Formula	Space group	Method	Result
Sr$_2$H$_2$IBr	P4mm	r2SCAN+rVV10	density of states effective mass for electrons 0.79 m_e; effective density of states for electrons at room temperature 1.8e+19 cm^-3; energy of the next conduction band above the lowest one 0.24 eV; hole effective mass m$_p$* 0.79 m_e; hole DOS mass m$_{dh}$ 0.92 m_e; valence band effective density of states N$_v$ at room temperature 2.2e+19 cm^-3
KAsBr$_4$	C2/c	r2SCAN+rVV10	density of states effective mass for electrons 2.5 m_e; effective density of states for electrons at room temperature 9.7e+19 cm^-3; energy of the next conduction band above the lowest one 0.09 eV; hole effective mass m$_p$* 2.0 m_e; hole DOS mass m$_{dh}$ 2.9 m_e; valence band effective density of states N$_v$ at room temperature 1.2e+20 cm^-3
BaHfH6	P2/c	DFT (r2SCAN)	density of states effective mass for electrons 1.9 m_e; effective density of states for electrons at room temperature 6.5e+19 cm^-3; energy of the next conduction band above the lowest one 0.04 eV; hole effective mass m$_p$* 0.98 m_e; hole DOS mass m$_{dh}$ 1.6 m_e; valence band effective density of states N$_v$ at room temperature 5.3e+19 cm^-3
BaZnSe$_2$	Pmc2$_1$	r2SCAN+rVV10	density of states effective mass for electrons 0.36 m_e; effective density of states for electrons at room temperature 5.5e+18 cm^-3; energy of the next conduction band above the lowest one 0.67 eV; hole effective mass m$_p$* 1.1 m_e; hole DOS mass m$_{dh}$ 1.5 m_e; valence band effective density of states N$_v$ at room temperature 4.5e+19 cm^-3
Rb$_4$Zr$_3$Te$_{16}$	C2/c	r2SCAN+rVV10	density of states effective mass for electrons 1.9 m_e; effective density of states for electrons at room temperature 6.8e+19 cm^-3; energy of the next conduction band above the lowest one 0.01 eV; hole effective mass m$_p$* 1.6 m_e; hole DOS mass m$_{dh}$ 3.3 m_e; valence band effective density of states N$_v$ at room temperature 1.5e+20 cm^-3
C11H23Cl2NSi2Ti	P-1	r2SCAN+rVV10	density of states effective mass for electrons 19 m_e; effective density of states for electrons at room temperature 2e+21 cm^-3; energy of the next conduction band above the lowest one 0.00 eV; hole effective mass m$_p$* 41 m_e; hole DOS mass m$_{dh}$ 12 m_e; valence band effective density of states N$_v$ at room temperature 1.1e+21 cm^-3
LiCuCdF6	P-31c	DFT (r2SCAN)	density of states effective mass for electrons 32 m_e; effective density of states for electrons at room temperature 4.6e+21 cm^-3; energy distance to the next-lowest conduction band with the same spin orientation 0.05 eV; hole effective mass m$_p$* 6.4 m_e; hole DOS mass m$_{dh}$ 9.5 m_e; valence band effective density of states N$_v$ at room temperature 7.4e+20 cm^-3
BaCa$_2$MoN$_4$	Pbca	DFT (r2SCAN)	density of states effective mass for electrons 3.3 m_e; effective density of states for electrons at room temperature 1.5e+20 cm^-3; energy of the next conduction band above the lowest one 0.00 eV; hole effective mass m$_p$* 6.6 m_e; hole DOS mass m$_{dh}$ 11 m_e; valence band effective density of states N$_v$ at room temperature 9.4e+20 cm^-3
Ba$_2$AlO$_3$F	P4/nmm	DFT (r2SCAN)	density of states effective mass for electrons 0.62 m_e; effective density of states for electrons at room temperature 1.2e+19 cm^-3; energy of the next conduction band above the lowest one 0.43 eV; hole effective mass m$_p$* 1.5 m_e; hole DOS mass m$_{dh}$ 3.2 m_e; valence band effective density of states N$_v$ at room temperature 1.4e+20 cm^-3
Rb3YBi2S6	C2/m	r2SCAN+rVV10	density of states effective mass for electrons 0.94 m_e; effective density of states for electrons at room temperature 2.3e+19 cm^-3; energy of the next conduction band above the lowest one 1.00 eV; hole effective mass m$_p$* 1.2 m_e; hole DOS mass m$_{dh}$ 4.6 m_e; valence band effective density of states N$_v$ at room temperature 2.5e+20 cm^-3
Zr$_2$(AsO$_4$)$_2$(SO$_4$)	Cc	DFT (r2SCAN)	density of states effective mass for electrons 10 m_e; effective density of states for electrons at room temperature 8.4e+20 cm^-3; energy of the next conduction band above the lowest one 0.00 eV; hole effective mass m$_p$* 6.7 m_e; hole DOS mass m$_{dh}$ 6.8 m_e; valence band effective density of states N$_v$ at room temperature 4.4e+20 cm^-3
CsMgSbS$_3$	P2$_1$/m	r2SCAN+rVV10	density of states effective mass for electrons 1.9 m_e; effective density of states for electrons at room temperature 6.4e+19 cm^-3; energy of the next conduction band above the lowest one 0.67 eV; hole effective mass m$_p$* 2.0 m_e; hole DOS mass m$_{dh}$ 6.0 m_e; valence band effective density of states N$_v$ at room temperature 3.7e+20 cm^-3